Calculated properties

| formula | symmetry | case | functional | remark | result |
|---|---|---|---|---|---|
| a-InGaZnO4 (low density, 5.24 g/cc) | - | O atom (bonded to 2 In and 1 Zn; 3.93 Å from the defect) at interstitial H (charge -1; as H on metal; nearest metals Ga at 1.6 Å, Zn at 2.4 Å, Zn at 2.4 Å, Zn at 2.8 Å and In at 3.0 Å) | r2SCAN | not checked against measurements; a learned potential made the glass; usually not the lowest form at this charge; without the cell's charged background, about 0.2 eV higher per unit of positive charge; with the core hole its sign may differ | initial-state oxygen 1s core-electron binding energy minus its mean value in the film without defects 0.11 eV; initial-state ΔBE(O 1s) vs. the same atom without the defect -0.09 eV |
| third transition state for Si–N bond cleavage by aqueous HF2⁻ in the silicon nitride cluster model Si(NH2)2(OH)-NHSiH3 | - | 3 further explicit waters, etchant at 1 mol/L, associative path; at this point: H transfer | ωB97M-V/SMD//B3LYP-D4 | - | Wiberg bond order between the central Si and the leaving N 0.41; net atomic charge of the silicon centre from intrinsic atomic orbitals 1.82 e; IAO atomic charge on the departing N atom -0.96 e |
| amorphous Al2O3 with 7.2 OH/nm² | - | reaction [C4H7O2]* + Mo(CO)6 → [C4H7O2]Mo(CO)5* + CO at a full inhibitor layer of butanoic acid (bound by nPrCOOH + OH* → C4H7O2* + H2O; 4.5 per nm²), less one molecule per cell,, simulation cell cross-section 1.11 nm² | optB88-vdW//r2SCAN+rVV10 | not checked against measurements; one patch of a glass that a learned potential made; the reference layer relaxed to a lower form; the slab has a lower form | ΔE_rxn (separated reactants → adsorbed products) 0.12 eV; reaction energy from the separated reactants to the separated products 0.26 eV |
| orthorhombic cobalt monoboride | Pnma | - | RPBE//rev-vdW-DF2 | not checked against measurements | E_form -0.37 eV/atom |
| H2O adsorbed on β-Si3N4(0001) with 6.0 NH2 and 6.0 NH per nm² | - | coverage 0.67 per nm², intact | r2SCAN+rVV10 | - | total Bader charge summed over the adsorbate atoms, net of nuclear charge -0.07 e; vacuum level shift upon adsorption 0.38 eV |
| aqueous cleavage of the Si-O bond of C8H24O4Si4 (SMILES C[Si]1(C)O[Si](C)(C)O[Si:1](C)(C)[O:2][Si](C)(C)O1, between its mapped atoms) by acid hydrolysis with H3O⁺ | - | extra explicit waters: 3, etchant: 1 M, mechanism: associative | LC-ωPBE-D3(BJ)/SMD//B3LYP-D4 | this method missed its lab check; the change with temperature is unreliable; probably too high, as the hydronium must stay beside the bond | log10 of the Eyring rate constant per bond (s⁻¹) at 80 °C and 1 M etchant -3.4; log10 of the Eyring rate constant per bond (s⁻¹) at 160 °C and 1 M etchant -2.4 |
| amorphous InGaZnO_x (In/Ga/Zn molar ratio 1/2/1) | - | O atom (bonded to 2 Ga and 1 Zn; 3.08 Å from the defect) at an O vacancy (charge +2; the missing O was bonded to 2 Ga and 1 Zn; nearest metals Zn at 2.2 Å, Ga at 2.3 Å, Ga at 2.3 Å, Ga at 3.0 Å and Ga at 3.2 Å) | r2SCAN | such values missed their lab check; a learned potential made the glass | ¹⁷O C_Q -5.54 MHz; electric field gradient asymmetry parameter 0.74 |
| Si(001)-(2×1)-Cl surface with SB steps (rebonded) | - | reaction SiH4(g) + Cl* → H* + SiH3Cl(g) (exchange with a surface group; the two bonds swap partners) at a surface Si atom that is rebonded to a step, periodic surface cell, 4.73 nm² | HSE06-D3(BJ)//r2SCAN+rVV10 | not checked against measurements | adsorption energy before reaction (negative if bound) -0.32 eV; reaction energy from separated reactants to separated products 0.02 eV; E_rxn with the gaseous product still adsorbed, relative to the separated reactants -0.15 eV; energy needed to release the adsorbed product into the gas phase 0.16 eV |
| oxygen vacancy complexed with hydrogen in the vicinity of the interface of amorphous Al2O3 with bixbyite-type In2O3(001) | - | at a depth of 5.2 Å in amorphous Al2O3 from interface 1 | HISS | one site in one model; shallow levels aren't counted; the passivant doesn't stay bonded at the defect; includes a wider rearrangement of the stack | stable net charge for EF anywhere between Ev and Ec of bixbyite In2O3 3 e |
| R3m-phase InGaZnO4 doped on the Zn site at Zr/(Zr + Zn) = 11.1 at.% (1.4×10²¹ Zr atoms/cm³) | - | non-SOC calculation, crystal with distinct Ga and Zn layers, ordered array of charge-neutral dopants, undoped lattice constants from r2SCAN | HSE06 on r2SCAN geometries | not checked against measurements | Fermi energy measured from the bottom of the conduction band in the dopant-free host with as many added electrons and a uniform neutralizing background 2.001 eV |
| monoclinic HfO2 | P21/c | interstitial W, charge -1, spin 1/2, about C1 symmetry, nucleus: O with 1 W at 2.11 Å and 3 Hf at 2.11 to 2.17 Å, 2.11 Å from the atom with the most spin | r2SCAN on HSE06 geometries | in a test radical the isotropic part was over 25% off the all-electron value | ¹⁷O A_iso -5.85 MHz; electron–nuclear dipolar coupling constant T for ¹⁷O (A∥ = A_iso + 2T) -6.19 MHz |
| amorphous InGaZnO_x (In/Ga/Zn molar ratio 5/1/3) | - | O atom (bonded to 1 Ga and 2 Zn; 1.67 Å from the defect) at interstitial H (charge -1; as a hydroxyl; nearest metals Zn at 2.4 Å, In at 2.6 Å, Zn at 2.6 Å, In at 2.7 Å and Zn at 2.9 Å) | r2SCAN | such values missed their lab check; a learned potential made the glass; it may ionize in a larger cell; metals trap two of the electrons, and in HSE06 such forms are almost never as stable as charge +1; includes a lasting rearrangement of the glass | ¹⁷O C_Q 3.82 MHz; electric field gradient asymmetry parameter 0.54 |
| CH3CHCH2* on Ru(10-11) | - | - | detailed balance with unit sticking on RPBE//rev-vdW-DF2 | the same calculation in rev-vdW-DF2 missed its lab check on binding energies | log10 of the desorption rate constant in s⁻¹ at 200 °C 11.4; log10 of the desorption rate constant in s⁻¹ at 300 °C 12.5; log10 of the desorption rate constant in s⁻¹ at 400 °C 13.2 |
| gas-phase reaction [Be(OMe)2]2 → 2 Be(OMe)2 | - | - | ωB97M(2)//PBE0-D3(BJ) | not checked against measurements | ΔH_diss at 298 K 235.8 kJ mol⁻¹ |
| L12 scandium trialuminide | - | Ni dopant on an Al site (Ni_{Al}) | r2SCAN | not checked against measurements | defect relaxation volume -5.8 Å3; minimum dE_f/dε over defect orientations for biaxial tensile strain in the (001) plane 35 meV/%; (dE_f/dε_∥)_max over orientations, (001) biaxial strain, tension positive 63 meV/%; strain derivative of the defect formation energy for uniaxial stress along [100] (tensile strain positive), minimum over defect orientations 14 meV/%; rate of change of the formation energy with uniaxial-stress tensile strain along [100], highest value over orientations 38 meV/% |
| free-standing (111) slab of polar orthorhombic (Pca21) Hf0.5Zr0.5O2 with 5 cation layers | - | polarization along c, alternating Hf and Zr planes, 4 O replaced by NH per 45 Å² cell on each surface | r2SCAN+rVV10 | not checked against measurements | E_rel of the parent crystal (reference: bulk monoclinic P21/c) 38.7 meV per cation |
| H adatom on Rh(111) | - | - | rev-vdW-DF2 | - | q_Bader(ads) -0.17 e; ΔWF on adsorption, 1.01 nm² per adsorbate 0.01 eV; highest adsorbate normal-mode frequency (harmonic approximation) 1079 1/cm |
| clean TiN(100) | - | F atom (bonded to Ti of the surface; one of 2 alike) of reacted octafluorocyclobutane (split into C4F6 (on Ti) and 2 × F (on Ti)), at a coverage of 0.86/nm² | r2SCAN on r2SCAN+rVV10 geometries | other products may be lower | ground-state Bader charge of F -0.70 e; final-state Bader charge of F, including the core-hole charge -0.01 e; adsorbate Bader electron gain in the core-hole state (overstates charge transfer) 0.36 |
| a-In-Zn-O (In:Zn = 5:1) containing an H_i defect | - | defect charge 0, H bridging two In at 2.03 and 2.12 Å, H to nearest O 2.20 Å | r2SCAN | a learned potential made the glass | net atomic charge of H from Bader analysis -0.17 e |
| bixbyite diindium trioxide | Ia-3 | complex formed by a Zn dopant on an In site and the H interstitial (Zn_{In}–H_{i}), charge +1, spin 1/2, on the In site with 6 O at a mean 2.19 Å, about C1 symmetry, nucleus: In with 6 O at 2.13 to 2.29 Å, 4.79 Å from the atom with the most spin | r2SCAN on HSE06 geometries | the isotropic part lacks core polarization | isotropic hyperfine coupling constant a_iso for ¹¹⁵In -69.0 MHz; ¹¹⁵In dipolar hyperfine coupling T (A∥ = A_iso + 2T) 2.05 MHz |
| vacancy of B beside a vacancy of N in free-standing monolayer h-BN | - | - | dielectric-dependent range-separated hybrid r2SCAN | such values missed their lab check | (+/0) level relative to the valence band maximum 0.92 eV; vacuum-aligned ε(+1/0) -6.92 eV; (0/-) level relative to the valence band maximum 4.08 eV; vacuum-aligned ε(0/-1) -3.77 eV |
| the reaction RhF6* + AlCl3* → RhF5* + AlCl3F* on Al/Rh-terminated RhAl(110) | - | - | harmonic transition-state theory on rev-vdW-DF2 | this method missed its lab check on barriers; only an estimate, as no saddle converged | log10 kb (s⁻¹ per site, unit coverages) at 300 °C -20.8 |
| molybdenum (110) surface with adsorbed OH | - | cell cross-section 1.12 nm^2 | rev-vdW-DF2 | - | ΔEf per adsorbate at 0.9 nm^-2 vs. H2O(g) and H2(g), mean -1.41 eV; ΔEf per adsorbate at 2.7 nm^-2 vs. H2O(g) and H2(g), mean -1.42 eV; ΔEf per adsorbate at 5.3 nm^-2 vs. H2O(g) and H2(g), mean -1.37 eV; ΔEf per adsorbate at 8.0 nm^-2 vs. H2O(g) and H2(g), mean -1.33 eV; ΔEf per adsorbate at 10.7 nm^-2 vs. H2O(g) and H2(g), mean -1.32 eV; ΔEf per adsorbate at 14.3 nm^-2 vs. H2O(g) and H2(g), mean -1.21 eV |
| atomic I adsorbed on W(110) | - | - | detailed balance with unit sticking on optB88-vdW//rev-vdW-DF2 | the same calculation in rev-vdW-DF2 missed its lab check on binding energies | log10 of the desorption rate constant in s⁻¹ at 200 °C -23.3; log10 of the desorption rate constant in s⁻¹ at 300 °C -16.8; log10 of the desorption rate constant in s⁻¹ at 400 °C -12.2 |
| the aqueous cleavage of the Si-C bond of SiF3-CH3 (a cluster model of a low-k organosilicate) by F⁻ | - | 2 further explicit waters, etchant at 1 mol/L, associative path | PBE0-D3(BJ)/SMD//B3LYP-D4 | this method missed its lab check | activation free energy at 25 °C (largest rise from the reactants or any earlier minimum) 125.7 kJ mol⁻¹; log10 of the Eyring rate constant per bond (s⁻¹) at 25 °C and 1 M etchant -9.2 |
| gas-phase reaction ClF3 → ClF2 + F | - | - | PBE0-D3(BJ) | - | Cl-F internuclear distance to the outgoing ligand in the undissociated reactant 1.694 angstrom; Wiberg-Mayer bond order to the leaving group (total) 0.58; compliance-based force constant of the bond that breaks 309 N/m; Bader charge of the leaving ligand in the reactant -0.49 e; electronic dissociation energy to unrelaxed fragments 290 kJ mol⁻¹ |
| zinc blende Al0.67Sc0.33N with In on 2.08% of the cation sites | - | stress-free, one quasi-random Al31Sc16InN48 cell | r2SCAN+rVV10 | the same calculation in HSE06 missed its lab check | calculated bandgap energy (counting any defect levels) 3.29 eV |
| (101) face of alpha-cristobalite SiO2 carrying 4.9 hydroxyls per square nanometre as single silanols | - | F atom (in a molecule with no bond to the surface; bonded to C; one of 6 alike) of intact adsorbed hexafluoroacetylacetone (enol), at a coverage of 0.61/nm² | r2SCAN+rVV10 | - | d_F-C 1.34 angstrom; height h above the top non-H atom of the adsorbate-free slab 3.0 angstrom |
| bare Cu(111) | - | reaction HfCp(NMe2)3 → C11H22HfN3* + H* (by C-H scission; HfCp(NMe2)3 = (cyclopentadienyl)tris(dimethylamido)hafnium) at a full inhibitor layer of ethanethiol (bound by EtSH → C2H5S* + ½ H2; 6.1 per nm²), less one molecule per cell,, 1.48 nm² cell, gas at 10 Pa | transition-state theory on rev-vdW-DF2//r2SCAN+rVV10 | not checked against measurements; a product has no bond to the surface, and might desorb; assumes that the H is carried off; the inhibitors move aside, over an unknown barrier; with estimated vibrations | log10 of the site-normalised net rate (s⁻¹) at 150 °C, parallel reactions not considered -14.7; log10 of the site-normalised net rate (s⁻¹) at 250 °C, parallel reactions not considered -12.4; log10 of the site-normalised net rate (s⁻¹) at 350 °C, parallel reactions not considered -10.8 |
| BaAu2In2 | Pnma | r2SCAN structure, axes b < a < c | HSE06 + Boltzmann transport with a constant mean free path | the same calculation in r2SCAN missed its lab check; so anisotropic that a polycrystal's value can lie far from the mean | normal Hall coefficient at 295 K (low field along a, negative for n-type conduction) 0.567 ×10⁻¹⁰ m³/C; ordinary Hall coefficient R0 at 295 K in a weak field parallel to b (negative for electron-like carriers) 6.02 ×10⁻¹⁰ m³/C; ordinary weak-field Hall coefficient at 295 K with the field along the c axis (negative for electron-like carriers) 2.15 ×10⁻¹⁰ m³/C; orientation-averaged normal Hall coefficient at 295 K (low field, negative for n-type conduction) 2.91 ×10⁻¹⁰ m³/C |
| the gas-phase dissociative electron attachment e⁻ + BrNO → NBr⁻ (as loosely held pieces) + O | - | - | PBE0-D3(BJ)//ωB97X-D3(BJ) | not checked against measurements | thermochemical threshold at 0 K 4.30 eV |
| oxygen interstitial (O_i) in a-In-Ga-Zn-O with In:Ga:Zn = 3:1:2 | - | at a site where it rests at charge 0 as a peroxide ion, with O bonded to Ga at 1.86 Å, In at 2.27 Å, and O bonded to Zn at 2.02 Å, In at 2.32 Å, Fermi level at the conduction band minimum, against ½O2 | HSE06 | a learned potential made the glass; not checked against measurements, and a related check on crystals missed; a single hole may be bound too weakly; one site in one model | ΔEf (charge -1) 0.70 eV |